ScVCr₂O₆ (R3), magnesium-on-chromium substitution (site 1 of 2), 1 of 8 replaced
functional: PBEsol
substitution energy: -2.0 eV

RbSb2Se4 (P-1), S substituting for Se (site 3 of 4), 1 in 24
functional: PBEsol
substitution energy: -0.1 eV

dipotassium diselenide (P-62m), cesium-on-potassium substitution (site 1 of 2), 1 of 18 replaced
functional: r2SCAN
substitution energy: 0.2 eV

InGa₅Al₂As₈ (R3m), lead-on-aluminum substitution (site 1 of 2), 1 of 6 replaced
functional: r2SCAN
substitution energy: 2.1 eV

delafossite YCuO2 (R-3m), Co substituting for Cu, 1 in 7
functional: HSE06
remark: doubtful: it includes the strain energy of another functional's geometry
substitution energy: -0.4 eV

Hf₂AlGe₄ (P-4m2), tungsten-on-hafnium substitution, 1 of 8 replaced
functional: SevenNet-l3i5 (machine-learned potential)
substitution energy: 1.8 eV

TiAu₂ (I4/mmm), iron-on-titanium substitution, 1 of 9 replaced
functional: PBEsol
substitution energy: 1.9 eV

Hf₂Ti₂BiSb (I4mm), cadmium-on-antimony substitution, 1 of 5 replaced
functional: HSE06
remark: doubtful: it includes the strain energy of another functional's geometry
substitution energy: 2.4 eV

SrZnF₄ (C2/c), barium-on-strontium substitution, 1 of 4 replaced
functional: vdW-DF3-opt2
substitution energy: 0.4 eV

RbTlS (P3m1), Te substituting for S, 1 in 9
functional: HSE06
substitution energy: 0.1 eV

SnGe₁₁ (P-4m2), boron-on-germanium substitution (site 1 of 6), 1 of 44 replaced
functional: r2SCAN+D3(BJ)-ATM
remark: doubtful: it includes the strain energy of another functional's geometry
substitution energy: 1.0 eV

Ti₃HfCN₃ (Pm-3m), tin-on-hafnium substitution, 1 of 4 replaced
functional: mBEEF
remark: doubtful: it includes the strain energy of another functional's geometry
substitution energy: 6.7 eV